Calculations on the reaction Ru(tmm)(CO)3* → Ru(tmm)(CO)2* + CO* on Ru(0001) precovered with 1.9 tmm per nm² (1.59 nm² cell, tmm: trimethylenemethane) with rev-vdW-DF2 (remark: this method missed its lab check on clean surfaces' barriers; the clean surface's value is doubtful) yield a transition-state energy relative to that on the clean surface, both referenced to the gas phase of 0.05 eV.